When ZrSe2 in R-3m (at 4 GPa) is calculated with r²SCAN+rVV10, the volume is 24 Å³/atom.

When tetragonal MgGeBi2 in I-42d is calculated with PET-OMAD-S (machine-learned potential), the volume is 34 Å³/atom.

We ran r²SCAN+D3(BJ) on trigonal Sn3S5Se in P31m ((0001) biaxial strain, ε = +0.75%) and found that its a-axis lattice constant is 6.432 Å, its lattice parameter c is 5.980 Å, its crystal density is 4.615 g cm⁻³, its mean NN distance is 2.585 Å, its shortest Sn–neighbor distance in the first coordination shell is 2.570 Å and its longest Sn–neighbour distance in the first coordination sphere is 2.689 Å.

We ran PBEsol on LiBaBi in P-6m2 and found that its incompressibility is 29 GPa.

We ran HSE06 on monoclinic ordered Al0.25Ga0.75O in C2 (remark: doubtful: it includes the strain energy of another functional's geometry) and found that its energy of mixing ΔE_mix (reference states: GaO and AlO, both in space group Immm) is -26.55 meV/atom.

When trigonal Mg2Al2S3Te2 in P-3m1 ((0001) biaxial strain, ε = -2.4%) is calculated with MACE-MPA-0+D3(BJ) (machine-learned potential), the strain energy E_s is 10.38 meV/atom and the direction-averaged in-plane stress σ_ip (positive for tension) is -3.043 GPa.

When Sr5MgS6 in C2/m is calculated with PBEsol, the static dielectric constant is 16.

When trigonal ordered ZnS0.875Se0.125 in P3m1 is calculated with PET-MAD-S 1.6 (machine-learned potential), the volume is 20 Å³/atom.

When orthorhombic Al2In2PAsSb2 in Fmm2 is calculated with PBEsol, the heat of formation is -0.2 eV per atom.

We ran PET-OMAD-S (machine-learned potential) on K2MgCdAs2 in P-4m2 and found that its wavenumber of the lowest-lying optical phonon at the Brillouin zone centre (negative if imaginary) is 84.18 1/cm.

We ran LDA on cubic Ba2TiGeO6 in Fm-3m (with the lattice vectors of Sr2TiGeO6) and found that its computed smallest direct gap is 3.059 eV.

When orthorhombic ordered Sc0.75In0.25N in Cmmm ((001) biaxial strain, ε = +3%) is calculated with r2SCAN, the volume is 12 Å³/atom.